Formula & Space group & Functional & Electron mass (along b) [m_e] & Electron mass (at 7° from a) [m_e] & Electron mass (at 7° from the normal to the ab plane) [m_e] \\
\hline
LiTi2O4 & C2/m, No. 12 & r²SCAN+U & 3.4 & 3.8 & 8.1 \\